Calculated properties

[PET-MAD-S 1.6 (machine-learned potential)] CuAu3Ag2In4Sn2 (Pmm2, #25): shear modulus (Hill average) = 15.95 GPa, Young's modulus (Hill average) = 44.56 GPa, highest zone-centre vibration of the computed cell = 184.4 cm⁻¹, energy relative to the Fmm2 order = 0.434 meV/atom, Poisson's ratio (Hill average) = 0.397, longitudinal speed of sound in a polycrystal = 3.099 km/s
[HSE06+D3] C8H20AuF6N4P (C2/m, #12), under 4 GPa: longest distance from Au to its first shell of neighbours = 2.037 Å, change in volume = -15.43 %
[r²SCAN0] MgK2SnS4 (P-42m, #111): calculated band gap = 3.3 eV
[DFT-HSE06] HfIr3 (Pm-3m, #221), under 2 GPa: calculated band gap = 0.0 eV